Simulation summary

ZnAlAsTe in R3m by OFR2 => hole effective mass (harmonic mean over directions) 0.241 m_e
Ta3Fe3Ni3Al2Ga in Imm2 by DFT (r2SCAN) => volume per atom 13.1 Å³/atom
PdTe2 in P-3m1, -1% uniaxial strain along [11-20] by DFT-PBEsol (remark: without LO-TO splitting) => top zone-centre optical mode 186 1/cm
NbRu3Si4 (niobium ruthenium silicide) in R3 by DFT (r2SCAN) (remark: without LO-TO splitting) => top zone-centre optical mode 435 1/cm
SrBiAsO6 in P312, +1.2% biaxial strain in the (0001) plane by r2SCAN+D3(BJ) => calculated energy gap 2.00 eV
HfTiZn in P4/nmm by DFT (r2SCAN) => formation enthalpy -0.19 eV per atom
NaCd2GaO4 in I-42m by DFT-PBEsol (remark: doubtful) => static dielectric constant ε0 9.2
Zr-V-Al compound Zr2VAl3 in R-3m by PBEsol+DMFT => maximum long-time d-shell magnetic moment in the paramagnetic phase 0.930 μ_B, largest instantaneous d-shell magnetic moment 2.147 μ_B, quasi-particle mass in units of the bare band mass 1.432